When the etch step (*N)3Si(NH2) + HCl(g) → (*N)3SiCl + NH3(g) (HCl replacing NH2) on amorphous Si3N4 substrate covered with NH2 at 4.3 per nm² and NH at 4.3 per nm² (at the Si atom initially coordinated to four N atoms at 1.72, 1.75, 1.77 and 1.77 Å, breaking the 1.72 Å bond, 1.16 nm² supercell) is calculated with r²SCAN+rVV10 (remark: its edge-sharing tetrahedra may be unusually reactive; one patch of a glass that a learned potential made; one site of one small amorphous model; the surface is metastable, as it has a lower form), the zero-point contribution to ΔE_rxn from separated reactants to separated products is 0.07 eV.